## adsorbate-free CoSi$_{2}$(111) cut to expose an intact Si-Co-Si sandwich layer, surface Co atom (bonded to 7 Si, and to Mo of the adsorbate; 0.6 Å below the adsorbate-free surface's top heavy atom) beside reacted Mo(CO)6 (split into C5MoO5 (on Co and Si) and CO (on Co)), coverage 0.91 per nm²
r2SCAN ΔSCF on r2SCAN+rVV10 geometries results
remark: its lab check passed, but had no case like this; other products may be lower
Co 2p3/2 binding energy shift relative to the substrate peak: -0.18 eV
ΔBE_initial(Co 2p3/2) vs. substrate peak: -0.09 eV
Co 2p3/2 core-level shift from the substrate line (final-state part only): -0.09 eV

## clean Ir(111), Co atom (bonded to 5 C, and to 3 Ir of the surface) of intact adsorbed CoCp2, coverage 0.98 per nm²
RPBE ΔSCF on r2SCAN+rVV10 geometries results
remark: not checked against measurements; partly dissociated, with a bond stretched by over 18%; less sure for a transition metal in a compound
core-level Co 2p3/2 binding-energy shift (relative to Co bonded to 7 C in gaseous CoCp(CO)2, after adding the adsorbate-free surface's work function): -2.42 eV

## clean Co(0001), surface Co atom (bonded to 9 Co, and to N of the adsorbate; 0.1 Å above the adsorbate-free surface's top heavy atom) beside intact adsorbed aniline, coverage 1.19 per nm²
r2SCAN ΔSCF on r2SCAN+rVV10 geometries results
remark: its lab check passed, but had no case like this; about the mean of a spin-split line
Co 2p3/2 binding energy shift relative to the substrate peak: -0.09 eV
ΔBE_initial(Co 2p3/2) vs. substrate peak: -0.13 eV
Co 2p3/2 core-level shift from the substrate line (final-state part only): 0.04 eV